DFT results

crystal	space group	case	theory	remark	E_seg per Cu atom (bulk → relaxed cleavage surface, negative values weaken cohesion) [eV]	relaxed (W_sep − W_sep,pure)/W_sep,pure [%]	Griffith work of fracture after relaxation (both fracture surfaces together) [J m⁻²]
AlNi	Pm-3m, cubic	(110) cleavage through a layer of substitutional Cu on Ni sites, 2.16 Cu/nm² (1 per 4 in-plane primitive cells), charge-neutral cell, cleaved between planes 2.02 Å apart, Ni and Al in the outermost layer of both faces	r²SCAN	not checked against measurements	-0.37	-3.6	3.43